DFT results

* α-cristobalite SiO2(101) with 4.9 single silanols per nm², band of the bend of CH bonded to two C and Ru (mixed with the Si-O stretch of OH bonded to Ru and Si; the 5th highest in wavenumber of 5 such; 6 modes per cell) at the reacting site after the step O-H* + RuCp2 → O-Ru(C5H5)* + CpH, 1.6 nm² cell: r2SCAN+rVV10 (remark: such values missed their lab check in r2SCAN+rVV10; the product may have lower forms) ω_harm (intensity-weighted mean) 844 cm^-1, harmonic wavenumber with deuterium substituted for hydrogen 655 cm^-1
* a-HfO2 with OH coverage of 6.7 nm⁻², surface Hf atom (bonded to 7 O; 3.1 Å below the adsorbate-free surface's top heavy atom) beside intact adsorbed TiF4, surface coverage 0.84 nm⁻²: r2SCAN+rVV10 (remark: one small patch, and a learned potential made the glass; partly dissociated, with a bond stretched by over 18%; a bond of the surface opens) d_min(Hf–O) 2.07 Å, maximum Hf–O bond length 2.23 Å
* acetylacetone (enol) adsorbed on zinc-blende ZnS(110), with one H2S for each top Zn, a third of them split into SH and H, molecular adsorbate, areal density 0.82 nm⁻²: HSE06-D3//r2SCAN+rVV10 (remark: not checked against measurements) ΔE_ads (negative means binding) -0.63 eV
* cubic diamond (C), B_{C}–B_{C} center, charge -1, spin 1/2, about D3d symmetry, nucleus: C with 4 C at 1.53 to 1.54 Å, 3.81 Å from the atom with the most spin, mean of 6 alike: PBEsol on HSE06 geometries isotropic ¹³C hyperfine coupling constant 3.65 MHz, anisotropic ¹³C HFC A_aniso (A∥ = A_iso + 2A_aniso) 1.02 MHz, Voronoi atomic spin population ρ 0.006 electrons
* amorphous In-Ga-Zn-O (In:Ga:Zn = 1:3:6), Zn atom (bonded to 5 O; 3.20 Å from the defect) at interstitial H (charge -1; as H on metal; nearest metals Zn at 1.7 Å, Ga at 1.9 Å, Ga at 2.8 Å, In at 2.8 Å and Zn at 2.9 Å): LAK on r2SCAN geometries (remark: such values missed their lab check; a learned potential made the glass; usually not the lowest form at this charge) ⁶⁷Zn quadrupole coupling C_Q (eQV_zz/h) -11.8 MHz
* the reaction Ir(hfac)(CO)2* → Ir(CO)2* + hfac* on Ir(111) precovered with 1.2 hfac per nm², 1.61 nm² cell, hfac: hexafluoroacetylacetonate: rev-vdW-DF2 (remark: the barrier may be too high, as the path starts above the reactants' lowest state; DFT didn't follow the whole path) iridium-oxygen distance in the activated complex (bond being broken) 2.14 Å, magnitude of the imaginary frequency at the transition state in the rigid-slab approximation 43 cm^-1, net charge on the adsorbate at the saddle point (Bader partitioning) -0.62 e, ΔZPE‡ (forward) -0.06 eV
* hydroxyl-terminated alpha-Al2O3(0001) with 5.1 terminal and 5.1 bridging OH groups per square nanometer, surface O atom (bonded to 2 H; accepting an H bond from O, donating an H bond to F, donating an H bond to O; 0.2 Å above the adsorbate-free surface's top heavy atom) beside reacted HF (split into F (on Al) and H2O (with OH from the slab, with no bond to the surface)), surface coverage 0.73 nm⁻²: r2SCAN+rVV10 (remark: other products may be lower) d_min(O–H) 0.97 Å, maximum O–H bond length 0.98 Å, H···A hydrogen-bond length (accepted from O) 1.63 Å, H···A contact length of the donated hydrogen bond (A = O) 1.86 Å, H···A contact length of the donated hydrogen bond (A = F) 1.86 Å
* reaction Ni(iPr-amd)* → Ni(CH3CH(CH3)NC(CH3)NC(CH3)CH3)* + H* on Al-terminated Ni2Al3(10-11), iPr-amd: N,N'-diisopropylacetamidinate: RPBE//rev-vdW-DF2 (remark: the barrier may be too low, as DFT didn't follow the whole path) barrier height from the adsorbed reactant to the transition state 1.74 eV
* the reaction Ni(CH2CHCH2)(Cp)* → Ni(cyclo[CCHCHCHCH])(CH2CHCH2)* + H* on Si-terminated NiSi2(111) precovered with 7.8 Cl per nm², 1.15 nm² cell: harmonic transition-state theory on r2SCAN+rVV10//rev-vdW-DF2 (remark: the same calculation in rev-vdW-DF2 missed its lab check on clean surfaces' barriers; the surface itself rearranges; the layer rearranges into a higher form than its reference, and a lower one may exist; a lower path may have been missed; may be too fast, as any rise to the separated fragments isn't counted) log10 k_fwd (s⁻¹) at 200 °C -11.6, log10 k_fwd (s⁻¹) at 300 °C -7.6, log10 k_fwd (s⁻¹) at 400 °C -4.8, common logarithm of the reaction probability per surface collision from the gas phase at 300 °C, layer blocking not included -18.6
* amorphous In-Ga-Zn-O (In:Ga:Zn = 5:1:3), nearest metal to an H on metal at an O vacancy holding one H (charge -1; with two electrons trapped on metals): r²SCAN (remark: such values missed their lab check; a learned potential made the glass; most sites may ionize in a larger cell; most sites are probably less stable than at charge +1) zinc-67 quadrupolar coupling magnitude C_Q averaged across 10 sites where the atom is zinc 14.9 MHz, minimum magnitude of the ⁶⁷Zn quadrupolar coupling constant C_Q over 10 sites where that atom is Zn 9.1 MHz, greatest magnitude of C_Q = e²qQ/h for ⁶⁷Zn among 10 sites where the species is Zn 20.8 MHz, standard deviation (1σ) of the magnitude of the ⁶⁷Zn quadrupolar coupling constant C_Q over 10 Zn sites 4.3 MHz, mean ⁶⁷Zn abs(C_Q), 7 sites bonded to 3 O and 1 H 15.8 MHz, mean ⁶⁷Zn abs(C_Q), 3 sites bonded to 4 O and 1 H 12.6 MHz
* bare Al(111) substrate, ordered monolayer of the phosphonic acid C4H11O3P (R-PO(OH)2 → RPO3* + H2, R = butyl): BEEF-vdW on rev-vdW-DF2 geometries (remark: not checked against measurements; a thicker slab binds a little more weakly; a small difference, which magnifies errors; at one density or more, the molecules pull a cation off the surface, and may etch it) ΔE_rxn per additional molecule for a coverage change from 4.15 to 4.84 nm⁻² (exothermic if negative) -8.0 eV
* GaN (gallium nitride), Li_{Ga}–B_{Ga} center, charge -2, C1 symmetry, local vibrational mode: the 2nd highest of 8 found about its light atoms: HSE06 at r2SCAN's lattice (remark: further local modes may be missing; may lie within the host's longitudinal optical band) harmonic wavenumber 780 cm^-1
* AlAs (aluminum arsenide), V_{As}–Te_{As} center, minimum-energy configuration at every charge state: HSE (remark: the pair may not be bound; not checked against measurements) lowest eigenvalue of the elastic dipole tensor in charge state +2, with the Fermi level at the VBM (positive for lattice expansion) -3.7 eV, middle of the three eigenvalues of the elastic dipole P, charge state q = +2, Fermi level pinned at the VBM, P > 0 for expansion 4.0 eV, largest eigenvalue of the defect force-dipole tensor at charge +2, with the Fermi level at the valence band edge (positive when the defect expands the lattice) 4.8 eV
* MgZn3Se4 (magnesium zinc selenide) (P-43m), Ti_{Zn} center, ordered alloy: r2SCAN with HSE06 band edges (remark: this method missed its lab check on levels) no-phonon line energy for hole trapping by the defect in charge state 0 1.71 eV, lattice relaxation energy for hole capture by the 0 charge state 0.36 eV, mean phonon energy ħω for hole capture at q = 0 26 meV, lower-bound estimate of the Huang–Rhys parameter S for hole trapping in charge state 0 14.2, classical hole capture barrier (q = 0) 1.25 eV, FWHM at 300 K of the luminescence from hole capture by a centre of charge 0 0.34 eV
* NH2/NH-terminated β-Si3N4(0001) (6.0 NH2/nm², 6.0 NH/nm²), etch step (*N)Si(OH)3 + H2O(g) + H2O(g) → *NH + H2O(g) + Si(OH)4(g) (H2O breaking the last Si-N back bond, with a second H2O as the proton's relay; once the site has reacted with 2 H2O), A_cell = 1.50 nm²: r2SCAN+rVV10 change in perpendicular dipole moment per cell from the starting surface to the end of the step (positive towards the vacuum, any evolved gas removed) 0.30 e Å
* fluorinated rutile SnO2 (110) facet with 9.3 × 10¹⁴ F atoms/cm², reaction Sn(acnac)2* + F* + Hacnac(g) → Sn(acnac)3* + HF(g) (acnac = 4-iminopent-2-en-2-olate) at a top Sn atom (originally bonded to 5 O and 1 F), 1.29 nm² slab cell: r2SCAN+rVV10 (remark: not checked against measurements; a state may be metastable; crowded by its periodic images; sensitive to the slab's thickness) reaction energy for uptake of the ligand 0.78 eV